Q: What does PBEsol+DMFT give for the (010) surface of SrRhBi in P21/m (4.5 Å film)?
A: The largest lasting moment of a d shell in the paramagnet is 0.109 μB, the largest instantaneous moment of a d shell is 1.071 μB and the mass enhancement of the quasiparticles is 1.101.

Task: estimate the MACE-MPA-0 (machine-learned potential) result for a Cd-on-Bi substitution (Cd_{Bi}) in Hf6VBi2 in P31m, no. 157 (1 in 6).
Answer: substitution energy 0.89 eV

Task: estimate the r²SCAN result for neutral Hf on the Fe site (Hf_{Fe}) (site 2 of 3) in ScHf2Fe9 in R-3m, no. 166 (36-atom cell, from the pure elements).
Answer: formation energy 0.89 eV

Q: What does SOGGA give for the (100) surface plane of SrV3O8 in C2/m, no. 12 (4.3 Å film)?
A: The electron affinity is 5.27 eV.

Q: What does r²SCAN give for Ta2W4Ga5B3 in C2, no. 5 (remark: doubtful)?
A: The lattice constant b is 15.47 Å.

Task: estimate the PBEsol result for Hg2As3Br in C2/c.
Answer: formation energy -0.18 eV per atom

Q: What does HSE06 give for a Ga-on-Ge substitution (Ga_{Ge}) in stannite Cu2CdGeSe4 (1 in 4)?
A: The calculated gap between filled and empty levels is 0.000 eV.

Task: estimate the PBEsol result for KScSe2 in R3m, no. 160.
Answer: formation energy -1.62 eV per atom

Q: What does r²SCAN+SOC give for the (001) surface plane of Mg4In4Sn in I4/mmm, no. 139 (4.4 Å film) (remark: doubtful)?
A: The work function is 3.76 eV.

Task: estimate the PET-OMat-S (machine-learned potential) result for VW8 in I4/mmm, no. 139.
Answer: bulk modulus 283 GPa

Q: What does r²SCAN give for the (001) surface plane of NaTlO2 in I4_1/amd, no. 141 (9.4 Å film) (remark: doubtful)?
A: The work function is 5.42 eV.

Task: estimate the HSE06 result for Cu2Ni3Ge2 in R-3m (remark: doubtful: it includes the strain energy of another functional's geometry).
Answer: formation energy -0.19 eV per atom

Q: What does r²SCAN give for La5TlSe3S in Cm, no. 8?
A: The density of states within about 0.4 eV of the Fermi level is 0.463 states/eV per atom and the energy of mixing from La5TlSe4 and La5TlS4 in the I4/m structure is 4.354 meV/atom.

Task: estimate the HISS+SOC result for BeTl2SiTe4 in I-42m, no. 121.
Answer: calculated band gap 0.69 eV

Task: estimate the AM05 result for V substituting for Mo (14-fold site) in Ta2Mo3 in I4/mmm (1 in 15) (remark: doubtful: it includes the strain energy of another functional's geometry).
Answer: substitution energy 0.21 eV

Task: estimate the SevenNet-l3i5 (machine-learned potential) result for Th2NAsO in P2/m, no. 10.
Answer: shear modulus (Hill average) 50.03 GPa, Young's modulus (Hill average) 132.4 GPa, Poisson's ratio (Hill average) 0.323, longitudinal speed of sound in a polycrystal 4.503 km/s, transverse speed of sound in a polycrystal 2.303 km/s and elastic Debye temperature 282.8 K

Task: estimate the HSE06 result for Sn substituting for Ga in BaAu2GaGe in Cmme (1 in 6).
Answer: density of states within about 0.4 eV of the Fermi level 0.397 states/eV per atom

Q: What does PBEsol give for the (100) surface plane of CaNiSb2 in P4/nmm, no. 129 (10.8 Å film)?
A: The surface energy is 0.85 J/m².

Q: What does HSE06 give for a neutral Al vacancy (site 2 of 3) in In4Al3P7 in R3m (42-atom cell, from the pure elements) (remark: doubtful: it includes the strain energy of another functional's geometry)?
A: The formation energy is 4.92 eV.

Q: What does PBEsol+DMFT give for a Sr-on-Mg substitution (Sr_{Mg}) in MgVO2 in I4_1/amd, no. 141 (1 in 8)?
A: The largest lasting moment of a d shell in the paramagnet is 2.902 μB and the largest instantaneous moment of a d shell is 2.983 μB.

Q: What does PBEsol give for the (100) surface plane of SrPd2Ge2 in I4/mmm, no. 139 (8.7 Å film)?
A: The work function is 3.90 eV.

Q: What does r²SCAN give for the (110) surface plane of LaYAgZn in F-43m, no. 216 (15.5 Å film)?
A: The mean distance to the nearest neighbour is 3.077 Å, the distance between the film's outermost nuclei is 13.41 Å and the shortest distance between two atoms is 3.016 Å.

Q: What does HSE06 give for the (001) surface plane of WPd4 in I4/m, no. 87 (7.6 Å film)?
A: The calculated band gap is 0.00 eV.

Task: estimate the LDA result for the (100) surface plane of Ir2PdSi2 in P4/mbm, no. 127 (7.0 Å film) (remark: doubtful: it includes the strain energy of another functional's geometry).
Answer: surface energy 2.44 J/m²

Task: estimate the HSEsol result for a neutral H interstitial in Hf3ZrS7Te in Pm (24-atom cell).
Answer: density of states within about 0.4 eV of the Fermi level 0.191 states/eV per atom

Q: What does LDA give for the (110) surface plane of SrScAgSSe2 in Cmcm, no. 63 (11.5 Å film)?
A: The ionization energy is 5.14 eV.

Q: What does OFR2 give for a W-on-Pt substitution (W_{Pt}) (site 3 of 3) in tetragonal Pt3Al in P4/mbm, no. 127 (1 in 24) (remark: doubtful: it includes the strain energy of another functional's geometry)?
A: The substitution energy is 1.34 eV.

Task: estimate the r²SCAN+D3(BJ) result for a 2D slab of ordered GaSe0.5S0.5 in R3m, no. 160 (2 layers).
Answer: hole mass (harmonic mean over directions) 3.653 m_e

Q: What does r²SCAN give for a Pt-on-In substitution (Pt_{In}) in In2S3 in R-3c, no. 167 (1 in 12)?
A: The substitution energy is 1.95 eV.

Q: What does MACE-MPA-0+D3(BJ) (machine-learned potential) give for the (010) surface plane of Sc2InN3 in Pmmn, no. 59 (9.1 Å film)?
A: The surface energy is 1.55 J/m².

Q: What does r²SCAN+D3(BJ)-ATM give for Mg2Cd2S3Se in Cm, no. 8 (remark: doubtful)?
A: The hole mass (harmonic mean over directions) is 0.618 m_e.

Task: estimate the r²SCAN+SOC result for a Sb-on-Si substitution (Sb_{Si}) (site 3 of 3) in Nb5Si3 in Fmmm, no. 69 (1 in 12) (remark: doubtful: it includes the strain energy of another functional's geometry).
Answer: substitution energy 2.67 eV